Simulation summary

Within r2SCAN+rVV10, the Cr_B defect in hexagonal Mg3BN3 (1-in-8 replacement) is found to have a M_tot per cell of 3 Bohr magnetons.
The Sb_N^0 defect in Ga4NP2Sb (P3m1, trigonal) (periodic cell with 32 atoms) was studied in DFT-r2SCAN, where its average DOS within approximately ±0.4 eV of the Fermi level equals 0.121 states/eV per atom.
Within r2SCAN+D3(BJ), a sheet of InBi2Te4 (R-3m) (2 layers) is found to have an average nearest-neighbor distance of 3.070 Å, a vertical distance between the top and bottom atoms of 25.23 Å and an average interlayer distance d of 14.03 Å.
Within DFT-PBEsol, the H_i^0 defect in Cr2ScRbO8 (C2/m, monoclinic) (48-atom simulation cell, with respect to the elemental phases) is found to have an E_f of -0.2 eV.